First-principles data

r2SCAN run on AlSb (space group F-43m), Ge on Al's site, charge -1, Ge relaxed off the site, like an interstitial beside a vacancy finished: Ge off-site displacement Δr = 1.72 Å
HSE06-D3(BJ)//r2SCAN+rVV10 run on bare In0.5Ga0.5As(110), etch step NF3(g) → F (on 1 In) + NF2 (on 1 As) (NF3 breaking its N-F bond), 1.46 nm² cell (remark: not checked against measurements; the alloy is an ordered stand-in) finished: binding energy of the reactant to the surface (negative if bound) = -0.15 eV, reaction energy ΔE_r (product relative to isolated reactants) = -1.66 eV
HSE06 run on rutile SnO2 (space group P42/mnm), In-for-Sn substitution, spin magnetic moments of 2 and 1 μB in charge states +1 and 0, respectively finished: (0/+) donor level above the valence band = 0.28 eV, (0/+) donor level below the conduction band = 2.58 eV
r2SCAN+rVV10 run on otherwise clean AlN(10-10), reaction Ga(C2H5)3(g) + NH2* → NH(Ga(C2H5)2)* + C2H6(g) (exchange with a surface group; the two bonds swap partners) at a surface Al atom, a neighbouring N bears H, 1.23 nm² cell (remark: not checked against measurements) finished: binding energy before reaction (negative if bound) = -2.19 eV, energy of reaction between isolated reactants and isolated products = -1.71 eV, E(adsorbed products) − E(separated reactants), before desorption = -1.97 eV, energy required to desorb the gaseous product = 0.26 eV
HSE06-D3(BJ)//r2SCAN+rVV10 run on OH-covered a-InGaZnO4 with 6.9 OH sites per nm², reaction O-H* + ZrCl4 → O-ZrCl3* + HCl (first ligand exchange), simulation cell of area 1.16 nm² (remark: r2SCAN+rVV10 missed its lab check on barriers; a higher saddle may lie on the way; one patch of a glass that a learned potential made; other bonds change too) finished: E_a (from the adsorbed state) = 1.44 eV, TS energy relative to isolated reactants = -1.71 eV, reverse activation energy relative to the adsorbed products = 0.10 eV, maximum rise in energy from any state to a later one on the full reaction and desorption profile = 1.67 eV
ωB97X-D3(BJ) run on gas-phase reaction Hf(CH3)2Cp2 + SiCl(OSiH3)3 → Hf(CH3)2CpCl + Si(OSiH3)3(cyclo[CHCHCHCHCH]), second reactant: a molecular model of a chloride; surface modeled: silica finished: length of the reacting Hf–C bond in the first reactant = 2.50 Å, MBO of the reacting Hf–C bond in reactant 1 = 1.67, Hirshfeld charge of Hf in the first reactant = 0.53 e, separation between the Si and Cl atoms of the second reactant's reacting bond = 2.06 Å, Mayer's bond order for the reacting silicon-chlorine bond in the second-listed reactant = 1.12, Si Hirshfeld charge (reaction site, second reactant) = 0.57 e
HSE06 on r2SCAN geometries run on a-InZnO (In:Zn = 1:1), H atom (of a hydroxyl; nearest O at 1.020 and 1.58 Å; its O has In at 2.20 Å (which has 6 O), In at 2.22 Å (6 O), In at 2.37 Å (6 O)) at interstitial H (charge -1; as a hydroxyl; nearest metals In at 2.5 Å, In at 2.5 Å, In at 2.7 Å, Zn at 2.8 Å and In at 2.9 Å) (remark: such values missed their lab check, which had only other elements; a learned potential made the glass; it may ionize in a larger cell; metals trap two of the electrons, and in HSE06 such forms are almost never as stable as charge +1) finished: ²H quadrupolar coupling constant (C_Q) = 0.152 MHz, EFG asymmetry parameter η = 0.01
HISS + one-dimensional multiphonon theory with HSE06 coupling run on hexagonal La2O3 (space group P-3m1), N-for-O substitution, spin magnetic moments of 2 and 1 μB in charge states +3 and +2, respectively (remark: one charge is never the lowest (negative U); the host also self-traps holes; such values missed their lab check badly, and real capture can be far faster) finished: direct NMP hole capture cross section, 300 K, charge state +2 = 7.9e-19 cm²
PBE0-D3(BJ) on r2SCAN+rVV10 geometries run on amorphous SiOCN with 11% H (modelled as Si40O40N18C10H14), reaction Si-O + H2S → Si-SH + H-O of one molecule with one Si-O bond, at one 1.63 Å bond picked for a low transition state, with the attacked Si bonded to 4 O, and the leaving O to 2 Si at an angle of 156° to the bond (remark: barely checked against measurements; the glass is a bond-switching model; probably about 0.2 eV too low, to judge by coupled cluster on molecules) finished: relative TS energy ΔE_TS (w.r.t. the gas-phase reactant and guest-free glass) = 0.98 eV, activation barrier ΔE‡ referenced to the molecule's most stable precursor state at the bond = 1.59 eV
HISS run on interstitial H near the interface of amorphous La2O3 on amorphous SiO2, 4.0 Å into the amorphous La2O3 from interface 1, bonded to 1 La + 1 O at charge +1, bonded to 3 La at charge -1, Fermi level at the VBM of amorphous La2O3, against H2 molecules (remark: one site in one model; the H stays a proton, with its electrons on the stack's own atoms; a charge may be bound only by the small cell; not checked against measurements) finished: defect formation energy E_f for q = 0 = 0.71 eV
ωB97X-D3(BJ) run on gas-phase ligand exchange Ru(acac)3 + BH3 → RuH(acac)2 + BH2OC(CH3)(CHC(CH3)(O)), acac: acetylacetonate finished: transition-state entropy at 298 K and 1 bar (relative to the separated reactants, doublet path, step 2 of 2) = -166.7 J/(mol K), zero-point contribution to the transition-state enthalpy (relative to the separated reactants, doublet path, step 2 of 2) = 17.2 kJ/mol
r2SCAN run on cubic SiC (space group F-43m), [210] tensile deformation with full transverse and shear relaxation finished: strain perpendicular to both the pulling direction and [001] at 1% axial extension = -0.1 %, strain perpendicular to both the pulling direction and [001] at 2.5% axial extension = -0.1 %, strain perpendicular to both the pulling direction and [001] at 5% axial extension = -0.2 %, strain perpendicular to both the pulling direction and [001] at 7.5% axial extension = -0.2 %, strain perpendicular to both the pulling direction and [001] at 10% axial extension = -0.1 %, strain perpendicular to both the pulling direction and [001] at 12.5% axial extension = 0.0 %
LDA on r2SCAN+rVV10 geometries run on a shorted capacitor of polar (Pca21) Hf0.5Zr0.5O2 (001) between Mo(110) electrodes, 8 cation planes thick, ordered alloy, bcc Mo strained to fit the film, abrupt single-domain model, polarization counted from cubic fluorite, with Ti in place of the metal of the electrode's first plane at its top interface, polarized toward the top interface (remark: not checked against measurements; a band edge is near the Fermi level in r2SCAN+rVV10, so carriers may spill into the film) finished: out-of-plane electric field E_film (negative if opposed to the polarization P) = -5.3 MV/cm
rev-vdW-DF2 run on reaction Ti(N(CH3)2)2Cl2* → Ti(N(CH3)2)Cl2* + N(CH3)2* on Al-terminated γ-TiAl(110) precovered with 3.7 CH3CH(CH2)CH3 per nm², A = 1.37 nm² (remark: the surface itself rearranges; the layer rearranges into a higher form than its reference, and a lower one may exist; may include a further rebuilding of the surface) finished: r(Ti···N) of the scissile bond in the transition structure = 2.85 Å, transition-state imaginary-mode wavenumber with immobile slab atoms, sign dropped = 160 cm^-1, transition-state net Bader charge of the adsorbate = -1.23 e, ZPE difference between transition state and initial state = 0.06 eV
r2SCAN run on tetragonal ZrSiO4 (space group I41/amd), Y–H complex (Y_Zr–H_i), lowest-energy structure taken separately for each charge (remark: the pair may not be bound; not checked against measurements) finished: (2−/0) transition level above the valence band = 4.19 eV, linear pressure coefficient of ε(0/-2) − E_VBM = 6 meV/GPa, pressure coefficient of the (0/-2) transition level relative to the conduction band, as depth below the CBM = 22 meV/GPa
ωB97X-D3(BJ) run on gaseous SiH2ClOH finished: total dipole moment = 1.43 D
B3LYP-D4/C-PCM run on aqueous HF + Si(NHSiH3)F2-NHSiH3 (nitride cluster model), fourth transition state of Si-N bond cleavage, 3 further explicit waters, etchant at 1 mol/L, associative path; at this point: Si-N breaks finished: Si-N bond distance (bond to the leaving group) = 2.825 Å, imaginary frequency (absolute value) = 84 cm^-1
r2SCAN run on hexagonal Ru (space group P63/mmc), pair of substitutional tantalum (replacing ruthenium) and interstitial carbon atoms, supercell with 96 lattice sites finished: distance between the tantalum and carbon atoms in the most energetically favorable arrangement found = 2.12 Å
r2SCAN run on a-InGaO (In:Ga = 1:5), O atom (bonded to 2 In and 1 Ga; 3.61 Å from the defect) at interstitial H (charge +1; as a hydroxyl; nearest metals Ga at 2.3 Å, Ga at 2.5 Å, Ga at 2.6 Å, Ga at 3.0 Å and Ga at 3.2 Å) (remark: not checked against measurements; a learned potential made the glass; without the cell's charged background, about 0.2 eV higher per unit of positive charge; with the core hole its sign may differ) finished: O 1s BE shift (initial state only) vs. mean O BE of the defect-free film = -0.02 eV, initial-state O 1s core-level shift (CLS) from the same atom's binding energy in the pristine structure = 0.28 eV
PBEsol run on Ta at the bcc W Σ5 (210)[001] symmetric tilt GB, solute concentration at the boundary of 1 atom/0.90 nm² (remark: only its sign in r2SCAN was checked against measurements) finished: ΔW_sep per solute atom (Rice-Wang), solute at the most stable site of either fracture surface, negative for embrittlement = -0.03 eV
PBEsol ΔSCF on HSE06 geometries run on SiO2/GaN(1-100) interface, O atom (bonded to 1 Si at 1.60 Å and 1 Ga at 1.83 Å with an angle of 124°; 3.6 Å from the defect's centre; 0.7 Å into the amorphous SiO2 from the interface) at an N vacancy with added 2 H (charge +1; 0.3 Å into the amorphous SiO2 from the interface) in a stack (remark: atoms' shifts narrowly missed their lab check; one small model of the interface; atoms move off their sites; a lower structure may be missing) finished: ΔBE(O 1s) vs. the interior mean of defect-free amorphous SiO2 = -0.87 eV, O 1s initial-state shift with respect to the average binding energy in the interior of the amorphous SiO2 without the defect = 0.26 eV, core-hole screening part of the oxygen 1s XPS peak shift from the mean position inside the defect-free amorphous SiO2 layer = -1.13 eV
r2SCAN+rVV10 run on hydroxylated m-HfO2(-111) surface with 2.3 nm⁻² terminal and 2.3 nm⁻² bridging OH, reaction O-H* + Ge2H6 → O-GeH3* + GeH4 (first ligand exchange; GeH3 = germyl), simulation cell of area 1.31 nm² (remark: this method missed its lab check on barriers) finished: E_a (from the adsorbed state) = 1.17 eV, TS energy relative to isolated reactants = 0.43 eV, reverse activation energy relative to the adsorbed products = 0.94 eV, maximum rise in energy from any state to a later one on the full reaction and desorption profile = 1.17 eV
harmonic transition-state theory on rev-vdW-DF2 run on surface reaction WOCl4_ad → WCl4_ad + O_ad on Si-terminated WSi2(112) (tetragonal phase) in the presence of 6.4 coadsorbed Cl per nm², A = 1.24 nm² (remark: this method missed its lab check on clean surfaces' barriers; the surface itself rearranges; the layer has a lower arrangement that the search missed; the saddle has no imaginary mode on a rigid slab; the layer rearranges into a higher form than its reference, and a lower one may exist; may include a further rebuilding of the surface; DFT didn't follow the whole path; the saddle is mainly another motion than the bond's breaking; may be too fast, as any rise to the separated fragments isn't counted) finished: log₁₀ of the forward rate constant k_f (s⁻¹) at 200 °C = -3.9, log₁₀ of the forward rate constant k_f (s⁻¹) at 300 °C = -1.2, log₁₀ of the forward rate constant k_f (s⁻¹) at 400 °C = 0.7
r2SCAN run on Ga-on-As substitution close to the Al2O3/In0.5Ga0.5As(001) interface, In0.5Ga0.5As cation-terminated, in the In0.5Ga0.5As slab, 0.7 Å away from its lower cation-terminated (001) boundary with Al2O3 (interface no. 2), bonded neighbours 2 Ga and 2 In (remark: one site in one model; shallow levels aren't counted; includes a wider rearrangement of the stack; the defect moves or rebonds away from this site) finished: sole stable charge state within the In0.5Ga0.5As band gap = 2 e